DFT results

Within DFT (PBE), CdHgTe2 in P2 (2 + 2 superlattice) is found to have a crystal density of 7.199 g/cc, a mean nearest-neighbour distance of 2.790 angstrom, a lattice constant a of 7.988 angstrom, a unit-cell parameter b of 9.426 angstrom, a c lattice constant of 10.44 angstrom and a conventional-cell β of 90.07 deg. MoWS2Se2 in P-6m2, No. 187 (m/n superlattice, m = 1, n = 1) was studied in PET-OMAD-S+D3(BJ) (machine-learned potential), where its formation enthalpy equals -0.8 eV atom⁻¹. Within DFT (PBE), Ta2MoCo in Fm-3m is found to have a formation enthalpy of -0.1 eV atom⁻¹. Within DFT (r2SCAN), RuIr in P4/mmm (1 + 1 superlattice) is found to have a ρλ along the c-axis of 4.071 10⁻¹⁶ Ω m². ZrTiSi2N4O2 in P1, No. 1 (m/n superlattice, m = 1, n = 1) was studied in DFT (PBE), where its average distance from Ti to its 5 nearest neighbors equals 2.068 angstrom. HfTiC2 in C2/m was studied in DFT (PBE), where its crystal density equals 9.092 g/cc, its mean nearest-neighbour distance equals 2.220 angstrom, its lattice constant a equals 10.56 angstrom, its unit-cell parameter b equals 3.190 angstrom, its c lattice constant equals 5.512 angstrom and its conventional-cell β equals 99.92 deg. Within DFT-LDA, cubic CsSnBr3 in Pm-3m is found to have a cell volume per atom of 37 Å³/atom. Within DFT-LDA, HfTiO4 in I-4m2, No. 119 (m/n superlattice, m = 1, n = 1) is found to have a cell volume per atom of 12 Å³/atom. As measured, GaP (F-43m) has a band gap of 2.24 eV (300 K). Within HSE06@PBE, GaP in R-3m, No. 166 is found to have a calculated band gap of 1.5 eV. Within DFT (r2SCAN), WMoP2As2 in Cm, No. 8 is found to have a formation enthalpy of -0.3 eV atom⁻¹. Within DFT (r2SCAN), Mg3Zn3SSe5 in Cm, No. 8 (m/n superlattice, m = 2, n = 2) is found to have a cell volume per atom of 24 Å³/atom. A sheet of InS was studied in optB88-vdW, where its ionization potential equals 6.7 eV. Within DFT (PBEsol), LiMg in P-3m1 (2 + 2 superlattice) is found to have a N(E) within ~0.4 eV of EF of 0.462 states/eV per atom. Within PET-OMAD-S (machine-learned potential), Zr2MoWGe4Si4 in Pmc2_1, No. 26 (m/n superlattice, m = 2, n = 2) is found to have a bulk modulus of 151 GPa. Within DFT (r2SCAN), MoWO6 in P21/m (2 + 2 superlattice) is found to have a crystal density of 5.554 g/cc, a mean nearest-neighbour distance of 1.805 angstrom, a lattice constant a of 4.036 angstrom, a unit-cell parameter b of 5.277 angstrom, a c lattice constant of 10.55 angstrom and a conventional-cell β of 90.01 deg. Measurements on InGaO3 (β-Ga2O3 type, C2/m) find a band gap of 3.3 eV (approximate). hexagonal InGaO3 in P63/mmc was studied in HSE06@PBE, where its calculated band gap equals 3.1 eV.